| crystal | space group | system | theory | remark | maximum zone-center phonon frequency (no LO-TO splitting) [1/cm] |
|---|---|---|---|---|---|
| RbCoO$_2$ (rubidium cobalt oxide) | #194 | - | LDA+U | without LO-TO splitting | 618 |
| GeTe$_3$ | #123 | - | PBEsol | without LO-TO splitting | 163 |
| Fe$_2$BiO (iron bismuth oxide) | #141 | - | CHGNet 0.3.0 (machine-learned potential) | without LO-TO splitting | 440 |
| Ba$_2$SrInO (barium strontium indium oxide) | #123 | - | HSE06 | without LO-TO splitting | 233 |
| intermetallic TaWAl$_{10}$ | #149 | - | PBEsol | without LO-TO splitting | 394 |
| HfPd2In | P4/mmm | -0.8% biaxial strain in the (001) plane | MACE-MPA-0 (machine-learned potential) | without LO-TO splitting | 145 |
| CdBr$_2$ (cadmium bromide) | - | 2D sheet, in-plane uniaxial ε = +2%, ⊥ shortest lattice translation, other dimensions kept constant | BLYP | without LO-TO splitting | 157 |
| intermetallic Sr$_3$Ga | #123 | - | HSE06 | without LO-TO splitting | 108 |
| Mg2Ta3O8 | C2/m | - | MACE-MPA-0 (machine-learned potential) | without LO-TO splitting | 679 |
| intermetallic NiIrPt$_4$Al$_8$ | #10 | - | PET-OMat-S (machine-learned potential) | without LO-TO splitting | 394 |
| intermetallic UPt$_2$Al$_3$ | #191 | - | MACE-MPA-0 (machine-learned potential) | not the ground state; without LO-TO splitting | 353 |
| Zr4TiZn5 | P4/mmm | - | SevenNet-0 (machine-learned potential) | without LO-TO splitting | 186 |
| AlPS2Se2 | P1 | - | PBEsol | without LO-TO splitting | 516 |
| intermetallic CrRu$_8$ | #139 | - | HSE06 | without LO-TO splitting | 243 |
| C$_4$H$_3$Cl$_2$NS | #14 | under 1.5 GPa | rVV10 | without LO-TO splitting | 3167 |
| intermetallic Co$_4$Ag | #166 | - | MACE-MPA-0 (machine-learned potential) | without LO-TO splitting | 221 |
| RbRhSe2 | R-3m | - | PBEsol | without LO-TO splitting | 235 |
| YAg2Al2 | I4/mmm | - | PBEsol | without LO-TO splitting | 294 |
| BrCl$_4$Cs$_2$IMo | #107 | - | MACE-MPA-0 (machine-learned potential) | without LO-TO splitting | 293 |
| TiWPd$_2$Si$_2$ (titanium tungsten palladium silicide) | #11 | - | PET-OMat-S (machine-learned potential) | without LO-TO splitting | 389 |
| intermetallic W$_2$Ta$_3$Ni | #123 | - | PBEsol | without LO-TO splitting | 193 |
| Fe2RhCo2NiGa2 | P-4m2 | - | PBEsol | without LO-TO splitting | 283 |
| stannite Ag$_2$GeS$_4$Zn | - | - | PBEsol | without LO-TO splitting | 371 |
| Ag$_2$Bi$_2$CuFeO$_8$ | #81 | - | PET-OMat-S (machine-learned potential) | without LO-TO splitting | 584 |
| AuS$_2$Sb | #62 | - | MACE-MPA-0+D3(BJ) (machine-learned potential) | without LO-TO splitting | 309 |
| Lu2AsSb | R-3m, No. 166 | - | SevenNet-l3i5 (machine-learned potential) | without LO-TO splitting | 160 |
| C$_{10}$F$_8$ | #14 | - | HSE06+D3(BJ) | without LO-TO splitting | 1724 |
| intermetallic Sc$_3$Au$_2$Cu | #164 | - | PBEsol | without LO-TO splitting | 230 |
| C$_3$NV$_2$Zr$_2$ | #166 | - | SevenNet-l3i5 (machine-learned potential) | without LO-TO splitting | 663 |
| Pb$_2$ZrSnO$_6$ (lead zirconium tin oxide) | #25 | - | PBEsol | without LO-TO splitting | 752 |
| LaGdO$_3$ (lanthanum gadolinium oxide) | #13 | - | SevenNet-0 (machine-learned potential) | without LO-TO splitting | 510 |
| TiWN (titanium tungsten nitride) | #129 | - | HSE03 | without LO-TO splitting | 661 |